Simulation summary

β-Al1.25In0.25Ga0.5O3–β-(Al0.125Ga0.875)2O3 heterointerface on β-Al1.25In0.25Ga0.5O3(001)
functional: a dielectric-dependent hybrid with spin–orbit coupling
electron barrier from the first layer into the second: -0.468 eV
calculated first layer's gap: 5.997 eV
calculated second layer's gap: 5.346 eV

CdMgTe (Cd fraction 0.1875)–CdTe heterointerface on CdTe(001)
functional: HSE06 with spin–orbit coupling
electron barrier from the first layer into the second: -0.757 eV
hole barrier from the first layer into the second: -0.519 eV
calculated first layer's gap: 2.543 eV
calculated second layer's gap: 1.266 eV

β-Al1.25Ga0.75O3/β-AlGaO3 on β-Al1.25In0.25Ga0.5O3(001)
functional: a dielectric-dependent hybrid with spin–orbit coupling
electron barrier from the first layer into the second: -0.202 eV
calculated first layer's gap: 6.492 eV
calculated second layer's gap: 6.187 eV

In0.625Al0.375As0.25P0.75/In0.125Al0.875As on GaAs(001)
functional: HSE06 with spin–orbit coupling
electron barrier from the first layer into the second: -0.063 eV
hole barrier from the first layer into the second: -0.039 eV
calculated first layer's gap: 1.971 eV
calculated second layer's gap: 1.869 eV

AlGaSb (Al fraction 0.6875)–In0.8125Ga0.1875As0.8125Sb0.1875 heterointerface on GaSb(001)
functional: HSE06 with spin–orbit coupling
electron barrier from the first layer into the second: -1.356 eV
hole barrier from the first layer into the second: 0.168 eV
calculated first layer's gap: 1.335 eV
calculated second layer's gap: 0.148 eV

Hg0.375Cd0.0625Mg0.5625S–Hg0.0625Cd0.9375S0.75Se0.25 heterointerface on InP(001)
functional: HSE06 with spin–orbit coupling
electron barrier from the first layer into the second: -0.252 eV
hole barrier from the first layer into the second: -0.249 eV
calculated first layer's gap: 2.219 eV
calculated second layer's gap: 1.718 eV

InP/Hg0.1875Zn0.4375Mg0.375S0.0625Se0.5Te0.4375 on InP(110)
functional: HSE06 with spin–orbit coupling
remark: this method failed a lab check: barrier for electrons
electron barrier from the first layer into the second: 0.350 eV

Al0.875Ga0.125As0.0625P0.9375–GaP heterointerface on Al0.5625Ga0.4375P(001)
functional: HSE06 with spin–orbit coupling
electron barrier from the first layer into the second: 0.486 eV
hole barrier from the first layer into the second: -0.480 eV
calculated first layer's gap: 2.170 eV
calculated second layer's gap: 2.176 eV

InAlAs (In fraction 0.5)–GaAsSb (Sb fraction 0.5) heterointerface on InP(001)
functional: HSE06 with spin–orbit coupling
electron barrier from the first layer into the second: -0.022 eV
hole barrier from the first layer into the second: -0.667 eV
calculated first layer's gap: 1.429 eV
calculated second layer's gap: 0.741 eV

In0.625Ga0.375As/In0.9375Ga0.0625P on InP(110)
functional: HSE06 with spin–orbit coupling
electron barrier from the first layer into the second: 0.326 eV
hole barrier from the first layer into the second: 0.472 eV
calculated first layer's gap: 0.553 eV
calculated second layer's gap: 1.351 eV

CdTe–HgMgTe (Hg fraction 0.5) heterointerface on CdTe(001)
functional: HSE06 with spin–orbit coupling
electron barrier from the first layer into the second: -0.151 eV
hole barrier from the first layer into the second: 0.049 eV
calculated first layer's gap: 1.266 eV
calculated second layer's gap: 1.164 eV

InAlAs (In fraction 0.0625)–AlAsP (P fraction 0.8125) heterointerface on GaAs(001)
functional: HSE06 with spin–orbit coupling
electron barrier from the first layer into the second: -0.409 eV
hole barrier from the first layer into the second: 0.340 eV
calculated first layer's gap: 1.923 eV
calculated second layer's gap: 1.854 eV

AlP/Al0.8125Ga0.1875P on GaP(001)
functional: HSE06 with spin–orbit coupling
electron barrier from the first layer into the second: 0.110 eV
hole barrier from the first layer into the second: -0.106 eV
calculated first layer's gap: 2.204 eV
calculated second layer's gap: 2.208 eV

AlAs/GaAs on Al0.125Ga0.875As(001)
functional: HSE06 with spin–orbit coupling
electron barrier from the first layer into the second: -0.085 eV
hole barrier from the first layer into the second: -0.589 eV
calculated first layer's gap: 1.974 eV
calculated second layer's gap: 1.300 eV
measured: the interface of GaAs with AlAs: conduction band offset 0.29 eV (AlAs's edge is the higher, 300 K), valence band offset 0.55 eV (in size)

LaAl0.5Lu0.5O3–SrTiO3 heterointerface on SrTiO3(001)
functional: a dielectric-dependent hybrid with spin–orbit coupling
remark: this method failed a lab check: barrier for electrons
electron barrier from the first layer into the second: -3.077 eV

In0.125Al0.625Ga0.25As0.4375P0.5625–GaAsP (P fraction 0.125) heterointerface on AlAs(001)
functional: HSE06 with spin–orbit coupling
electron barrier from the first layer into the second: -0.014 eV
hole barrier from the first layer into the second: -0.535 eV
calculated first layer's gap: 1.914 eV
calculated second layer's gap: 1.365 eV